HISS gives Rh<sub>Hf</sub> in ordered Hf<sub>0.5</sub>Zr<sub>0.5</sub>O<sub>2</sub> (Pc, No. 7) (net spin moment: 0 μB for charge -1, 1 μB for charge -2) (remark: from an extrapolated curve; such barriers missed their lab check, and real ones can be far lower) a classical electron trapping barrier from configuration-coordinate potential energy curves, defect charge -1 before capture of 0.10 eV.